Calculated properties

Compound, Space group, Functional, Result
Ta3V2N5, P-6m2, hybrid DFT (HSE06), theoretical band gap 0.0 eV
PdAuO2, C2/m, DFT (r2SCAN), mass per unit volume 10.02 g/cm^3; average nearest-neighbor distance ⟨dNN⟩ 2.019 angstrom; lattice constant a 12.45 angstrom; lattice parameter b 3.045 angstrom; lattice parameter c 6.187 angstrom; lattice angle β of the conventional cell 108.6 deg
SnB2TiO6, R-3, DFT-LDA, directional harmonic mean hole mass ⟨1/mh*⟩⁻¹ 1.091 m0
bismuth tellurium bromide, P6_3mc, r2SCAN+rVV10, volume per atom 35 Å3/atom